DFT results

formula  space group  method  average electron effective mass [m_0]
PF5  P63/mmc  r2SCAN+rVV10  0.69
BaSr$_3$Mn$_4$O$_{12}$  No. 187  r2SCAN+U  2.80
C$_{10}$H$_{20}$CuN$_2$O$_6$  No. 14  r2SCAN+rVV10  47.00
C$_{28}$H$_{30}$O$_2$S$_2$  No. 2  r2SCAN+rVV10  1.80
LaY$_3$Mo$_4$O$_{14}$  No. 2  r2SCAN+U  1.70
NaCaMgCrSi4O12  C2  r2SCAN+U  3.20
C$_{14}$H$_{11}$N$_3$O$_2$S  No. 2  r2SCAN+rVV10  5.90
Cs$_3$CePu$_2$Te$_6$  No. 12  r2SCAN+rVV10  20.00
KTl$_3$Be$_2$F$_8$  No. 164  r²SCAN  0.54
Sr$_3$AsP  No. 15  r2SCAN+rVV10  0.28
K$_2$SbB$_3$O$_8$  No. 14  r²SCAN  0.74
K3ErY2Se6  C2/m  r2SCAN+rVV10  0.53
double perovskite Ca2FeOsO6  P21/c  r2SCAN+U  3.10
Sr$_2$ZrVO$_6$  No. 2  r2SCAN+U  1.20
CdSbO$_2$I  No. 11  r²SCAN  0.51
KFeTiS$_3$  No. 63  r²SCAN  1.50
TaOsSb  No. 216  r²SCAN  0.34
Ba$_6$Y$_2$PtRu$_3$O$_{18}$  No. 156  r²SCAN  3.50
LuAg(SO4)2  P21/m  r²SCAN  0.65
CaAg$_2$GeS$_4$  No. 121  r²SCAN  0.25
NaAgFeF$_6$  No. 102  r2SCAN+U  2.60
TlLa$_5$S$_8$  No. 82  r²SCAN  1.20
Sn$_4$GeSe$_5$  No. 79  r2SCAN+rVV10  0.18
Rb$_2$LiAmCl$_6$  No. 225  r2SCAN+rVV10  14.00
B17H17S2  P-1  r2SCAN+rVV10  5.30
FeTi(PO$_4$)$_2$  No. 11  r2SCAN+U  11.00
K$_2$LiAlH$_6$  No. 166  r²SCAN  0.46
RhPuF$_6$  No. 148  r²SCAN  2.90
GdInTeO$_6$  No. 149  r²SCAN  0.41
LiTaN$_2$  No. 15  r²SCAN  0.51
K$_2$HgBr$_4$  No. 55  r2SCAN+rVV10  0.51
CuInHfTe$_3$  No. 11  r2SCAN+rVV10  0.50